{"formula": "AgMnMo2O8", "sg": "P2/c", "xc": "PBE+U", "formation energy from the elements [eV per atom]": -1.80}
{"formula": "AuInSbCl", "sg": "Pmn21", "xc": "PBE+D3(BJ)", "formation energy from the elements [eV per atom]": -0.21}
{"formula": "Pb2ZrTiO6", "sg": "R3m", "xc": "GGA-PBEsol", "formation energy from the elements [eV per atom]": -2.49}
{"formula": "RbAgS", "sg": "P4/nmm", "xc": "PET-MAD-S 1.6 (machine-learned potential)", "formation energy from the elements [eV per atom]": -0.77}
{"formula": "HfZr2Se6", "sg": "I4/mmm", "xc": "GGA-PBE", "remark": "doubtful: it includes the strain energy of another functional's geometry", "formation energy from the elements [eV per atom]": -1.00}
{"formula": "Al6PNAs4", "sg": "Pmm2", "xc": "GGA-PBEsol", "formation energy from the elements [eV per atom]": -0.50}
{"formula": "Ba2In2O5", "sg": "Pmm2", "xc": "MACE-MPA-0 (machine-learned potential)", "formation energy from the elements [eV per atom]": -2.13}
{"formula": "HfZrSnGeO8", "sg": "I-4", "xc": "GGA-PBE", "remark": "doubtful: it includes the strain energy of another functional's geometry", "formation energy from the elements [eV per atom]": -2.47}